DFT results

r2SCAN+rVV10 run on Bi4O2(SO4)S3 (P-1, No. 2) finished: E_f = -1.10 eV atom⁻¹
r2SCAN+rVV10 run on In2SbTe2 (C2/m) finished: volume per atom = 32.4 A^3/atom
r²SCAN run on Li2B3ON3 (Pmm2, No. 25) finished: magnetic moment = 0.00 μ_B/atom
r²SCAN run on YScZrO5 (P-1, No. 2) finished: ρ = 5.05 g/cm^3, formation energy ΔEcp relative to the most competing phases = 39 meV/atom, cohesive energy Ec = 7.31 eV atom⁻¹
r²SCAN run on YAlO3 (Pnma), (121) surface finished: surface energy per unit area = 1.66 J/m2
r²SCAN run on HfMnGe (P-62m, No. 189) finished: largest atomic magnetic moment = 3.35 Bohr magnetons, magnetisation μ0M = 0.66 T, magnitude of the spin polarisation P at the Fermi energy = 2 %, ferromagnetic stabilization energy relative to the lowest competing magnetic order = 84 meV per magnetic atom
r2SCAN+rVV10 run on IrTe3 (P-31m, No. 162) finished: E_f = -0.23 eV atom⁻¹
r2SCAN+U run on RbLiFe2O4 (P6322) finished: theoretical lowest direct bandgap = 3.70 eV
r²SCAN run on Ni3Ga2As (P-6m2) finished: modulus of elasticity in shear = 64 GPa, E-modulus = 167 GPa
r²SCAN run on PdGeO3 (C2/c, No. 15), NM calculation finished: ρ = 7.27 g/cm^3, cohesive energy Ec = 4.48 eV atom⁻¹, total DOS at the Fermi energy = 0.121 per eV per atom
r2SCAN+rVV10 run on AgAuCF6 (P-1) finished: volume per atom = 13.2 A^3/atom
r²SCAN run on Pt2Cd2In3 (Cmc2_1, No. 36), (041)-oriented surface finished: surface energy per unit area = 0.79 J/m2